Formula & Symmetry & Case & Theory & Remark & Specific surface energy [J m-2] & measured \\
\hline
BaN2 & C2/c & (010) surface, 4.4 Å film & PET-OMAD-S (machine-learned potential) & - & 0.65 & - \\
NaCuAs & P63/mmc & (11-20) surface, 4.1 Å film & PBE & - & 0.64 & - \\
orthorhombic Ta2VC3(001) slab & Immm & slab thickness = 9.2 Å & r²SCAN & - & 3.62 & - \\
TiVO4 & Cmmm & (100) surface, 6.5 Å film & PBE & - & 0.15 & - \\
tetragonal ordered Mg0.6Zn0.4O(110) slab & I4/mmm & slab thickness = 6.4 Å & MACE-MPA-0 (machine-learned potential) & - & 0.73 & - \\
orthorhombic LiInSe2(010) slab & - & slab thickness = 17.1 Å & PBE & - & 0.34 & - \\
monoclinic Ni3Sn3Bi(010) slab & Cm & slab thickness = 10.2 Å & r2SCAN+rVV10 & doubtful: it includes the strain energy of another functional's geometry & 1.21 & - \\
monoclinic IrCoGeSi(100) slab & P21 & slab thickness = 9.4 Å & PBEsol & doubtful: it includes the strain energy of another functional's geometry & 1.51 & - \\
orthorhombic PtPdGeSi(100) slab & Pmn21 & slab thickness = 7.2 Å & optB86b-vdW & doubtful: it includes the strain energy of another functional's geometry & 1.58 & - \\
LaSO & Cmce & (110) surface, 8.0 Å film & PBEsol & - & 0.97 & - \\
BaSnS2 & P21/c & (010) surface, 12.0 Å film & PBE & doubtful: it includes the strain energy of another functional's geometry & 0.17 & - \\
hexagonal NbMoN2(11-20) slab & P-6m2 & slab thickness = 8.8 Å & PBEsol & - & 1.94 & - \\
antifluorite Li2Te(111) slab & - & slab thickness = 11.3 Å & PBE & - & 0.22 & - \\
LiPd & P-6m2 & (11-20) surface, 8.2 Å film & PET-OMat-S (machine-learned potential) & - & 1.10 & - \\
tetragonal ordered Na2S0.5Se0.5(101) slab & P4/mmm & slab thickness = 15.3 Å & LAK & doubtful: it includes the strain energy of another functional's geometry & 0.30 & - \\
wurtzite ZnSe & P63mc & (10-10) surface, 3.4 Å film & PET-OMAD-S (machine-learned potential) & - & 0.30 & ZnSe (F-43m): surface energy = 0.6 J/m² ((110) face, fracture energy, fracture experiments) \\
tetragonal ordered AlP0.4As0.6(100) slab & I-4m2 & slab thickness = 7.9 Å & PBEsol & - & 0.86 & - \\
ZrTaC2 & P4/mmm & (110) surface, 6.9 Å film & PBE & - & 1.42 & - \\
tetragonal Mo3MnAl2(110) slab & P4mm & slab thickness = 6.6 Å & MACE-MPA-0 (machine-learned potential) & - & 2.16 & - \\
C54 TiGe2(010) slab & - & slab thickness = 6.5 Å & PBE & - & 1.21 & - \\
cubic PtInGa(110) slab & F-43m & slab thickness = 4.4 Å & PET-OMat-S (machine-learned potential) & - & 0.69 & - \\
rhombohedral Ni2Cu3(10-11) slab & R-3m & slab thickness = 8.7 Å & RPBE & doubtful: it includes the strain energy of another functional's geometry & 2.03 & - \\
trigonal TaNbAsP(11-20) slab & P3m1 & slab thickness = 10.1 Å & PBE & - & 2.17 & - \\
hexagonal Mg2Sn(10-10) slab & P-62m & slab thickness = 4.9 Å & PET-MAD-S 1.6 (machine-learned potential) & - & 0.48 & - \\